DFT results

NpPd3 (space group P63/mmc), (0001) surface, 16.5 Å film by DFT-LDA => mean density of states in a window of roughly ±0.2 eV centred on EF 3.019 states/eV per atom, spin polarization around the Fermi energy 92.33 %, maximum spin magnetic moment on a single atom 3.414 μ_B
CaPbHf2O6 (space group Imm2), silver replacing calcium (Ag(Ca)), 1 in every 4 substituted by r2SCAN meta-GGA (remark: doubtful: the run may have ended in a false, metastable or unconverged electronic or spin state) => total magnetization of the cell 0.209 μ_B, maximum spin magnetic moment on a single atom 0.024 μ_B
NbMo2CrN4 (space group P3m1), oxygen replacing nitrogen (O(N)) (next to 6 Mo), 1 in every 16 substituted by HSE06 hybrid DFT (remark: doubtful: the cells may differ in a second way, such as a distortion that only some of them made, so their differences needn't come from the stated change) => energy of substitution -0.38 eV
InAl3P3As (space group Cm), neutral indium vacancy (V(In)), 48-atom supercell by revTPSS (remark: doubtful: the moment doesn't fit the electron count, so bands are partly filled on this k-mesh) => total magnetization of the cell 2 μ_B, maximum spin magnetic moment on a single atom 0.294 μ_B
ordered Zr0.8Ti0.2In (space group P4/mmm), (110)-oriented surface, d_slab = 6.5 Å by r2SCAN meta-GGA => mean density of states in a window of roughly ±0.2 eV centred on EF 1.096 states/eV per atom
Cd4Hg3S5Se2 (space group Cm), arsenic replacing sulfur (As(S)) (site 4 of 5), 1 in every 15 substituted by HSE06 hybrid DFT => calculated widest gap in the density of states around EF 0.671 eV, calculated HOMO-LUMO gap 0.000 eV
Sc2PtPdGa4 (space group Amm2), (010) surface, 10.6 Å film by GGA-PBEsol => surface formation energy 1.66 J/m2
Pd3In7 (space group Im-3m), Ni substituting for Pd, 1 in 12 by r2SCAN meta-GGA => cell parameter a 9.474 Å, average bond length at the dopant site (9 nearest neighbors) 2.728 Å, volumetric strain based on volume per atom -0.799 %
BaCaRh2Ge2 (space group P4mm), neutral Rh-on-Ge antisite (site 1 of 2), 24-atom cell, from the pure elements by optB88-vdW => defect formation enthalpy ΔHf 1.55 eV
Pd6Al5 (space group Immm) by r2SCAN meta-GGA => E_form -0.83 eV per atom
SrPd2In (space group R-3m) by mBEEF (remark: doubtful: it includes the strain energy of another functional's geometry) => E_form -0.74 eV per atom
Fe4PtNi3 (space group P4/mmm) by BEEF-vdW => mean density of states in a window of roughly ±0.4 eV centred on EF 0.770 states/eV per atom, spin polarization around the Fermi energy -48.72 %, maximum spin magnetic moment on a single atom 2.733 μ_B